Simulation summary

Q: What does our DFT code (PBE) give for ZrN/1.8 nm HfO₂/0.7 nm SiO₂ (cap plane: 1 Zr, O-plane vacancies: 3, contact-plane vacancies: 4, 2nd plane: 2 C)?
A: The transistor threshold voltage VTH is 0.279 V, the base-10 logarithm of the gate leakage current density is -3.80 A/cm², the effective work function φ_eff is 4.48 eV and the work of separation per unit area is 8.69 J m-2.

Q: What does r2SCAN give for Pt₃B₁₂S₈ [R3̄m, #166]?
A: The bulk modulus B is 120 GPa.

Experiment gives V3B4 (Immm) a density of 5.44 g/cm³ (D7b, Mn3B4 type, X-ray density).
Q: What does r2SCAN give for V₃B₄ [Immm, #71]?
A: The density is 5.51 g/cm^3, the atomization energy per atom is 6.42 eV/atom and the N(EF) is 0.38 per eV per atom.

Task: estimate the DFT code (r2SCAN) result for GaP doped to 10^19.55 cm⁻³ with zinc and grown at 1000 °C with the anion chemical potential a fraction 0.6 of the way from the anion-poor to the anion-rich limit.
Answer: decimal logarithm of the hole number density per cubic centimetre 19.55, acceptor transition level relative to the VBM 0.0431 eV, log₁₀ solid solubility (cm⁻³) 20.40 and supersaturation in energy terms -0.452 eV

Task: estimate the r2SCAN result for hexagonal Y₂O₂S [P3̄m1, #164].
Answer: volume 16.4 A^3/atom

Q: What does r2SCAN give for Ti₅Nb₅Ge₆ [P6̄, #174]?
A: The formation energy from the elements is -0.61 eV/atom.

Q: What does HSE (33% exact exchange) give for AlN doped to 10^16 cm⁻³ with magnesium and grown at 1100 °C with the anion chemical potential a fraction 1 of the way from the anion-poor to the anion-rich limit?
A: The acceptor transition level relative to the VBM is 0.908 eV.

Task: estimate the r2SCAN result for the (001) surface of Ca2Ru3IrSi4 [P42/mcm].
Answer: E_surf 1.17 J m-2

Q: What does r2SCAN give for Nd₂MgTiO₆ (121) [P2₁/m, #11]?
A: The E_surf is 1.42 J m-2.

Q: What does our DFT code (PBEsol) give for Si: the Si(001) surface with 1 Al and 2 O added, structure b4cfdb?
A: The energy change from the start is -2.19 eV.

Q: What does our DFT code (r2SCAN) give for 4H-SiC, doped with 10^18.1 cm⁻³ Al, grown at 1600 °C with anion share 1 and 10^−4 bar of hydrogen, annealed at 1600 °C (remark: hydrogen from H2 or its compound with the anion, whichever gives it the lower chemical potential)?
A: The decimal logarithm of the hole number density per cubic centimetre is 17.52, the log₁₀ solid solubility (cm⁻³) is 20.07 and the supersaturation in energy terms is -1.32 eV.

Q: What does RPBE adsorption energies and vibrations in a desorption rate by detailed balance give for Pd-covered Ru(0001) held at 90 °C?
A: The desorption T is 311 K.

Task: estimate the VASP (PBE) result for Si-face 3C-SiC(111) terminated with 2/3 H and 1/3 SH under −2% strain.
Answer: grafting energy (ΔE_graft) -0.0914 eV per site

Task: estimate the r2SCAN result for AcRhSb (101) [Pnma, #62].
Answer: E_surf 0.72 J m-2

Q: What does r2SCAN give for CaYPd₆ [P4/mmm, #123]?
A: The net spin moment is 0.00 Bohr magnetons per atom.

Q: What does r2SCAN give for La2NiGa3 [P6/mmm]?
A: The formation energy from the elements is -0.65 eV/atom.